Simulation summary

crystal & symmetry & system & theory & E$_{vac}$ − E$_{VBM}$ [eV] \\
\hline
(100)-oriented rock-salt strontium oxide surface & - & - & r²SCAN & 3.7 \\
(100)-oriented BaNiN surface & Pnma & - & r²SCAN & 1.3 \\
(0001)-oriented ordered WSe$_{0.5}$S$_{1.5}$ surface & P$\bar{3}$m1 & - & r2SCAN+rVV10 & 4.6 \\
(0001)-oriented PbCdBr$_{3}$ surface & P$\bar{3}$m1 & - & r2SCAN+rVV10 & 6.3 \\
BaGa2SiTe6 & C2/c & (110) surface & r2SCAN+rVV10 & 5.5 \\
(001)-oriented NaCeNTe surface & P4/nmm & - & r2SCAN+rVV10 & 2.3 \\
(001)-oriented ordered HfNI$_{0.5}$Br$_{0.5}$ surface & P2$_{1}$/m & - & r2SCAN+D4 & 5.8 \\
(001)-oriented Ruddlesden–Popper Cs$_{2}$SnI$_{2}$Cl$_{2}$ surface & - & - & vdW-DF-cx & 4.6 \\
(100)-oriented Sr$_{2}$Pb$_{5}$O$_{12}$ surface & C2/m & - & r2SCAN+rVV10 & 5.7 \\
(101)-oriented rubidium tetrabromopalladate surface & I4/mmm & - & r2SCAN+rVV10 & 5.8 \\
(001)-oriented scandium thiophosphate surface & P$\bar{1}$ & - & r2SCAN+rVV10 & 6.7 \\